Computed values

When Ca2YNbO6 (calcium yttrium niobium oxide) (Pc, #7) is calculated with r2SCAN, the elastic constant (C46) is 3.6 GPa.

We ran r2SCAN on Sr2IrO5 (strontium iridium oxide) (Pnma, #62) and found that its elastic constant (C11) is 144 GPa, its elastic constant (C12) is 62.1 GPa, its elastic constant (C13) is 55.5 GPa, its elastic constant (C22) is 199 GPa, its elastic constant (C23) is 70.9 GPa and its elastic constant (C33) is 192 GPa.

We ran r2SCAN on S5Se2Y5 (C2/m, #12) and found that its elastic constant (C11) is 121 GPa, its elastic constant (C12) is 48.4 GPa, its elastic constant (C13) is 57.4 GPa, its elastic constant (C22) is 152 GPa, its elastic constant (C23) is 40.8 GPa and its elastic constant (C33) is 123 GPa.

We ran r2SCAN on NaAlSi3O8 (P-1) and found that its elastic constant (C45) is 6.5 GPa, its elastic constant (C46) is -8.2 GPa and its elastic constant (C56) is -0.1 GPa.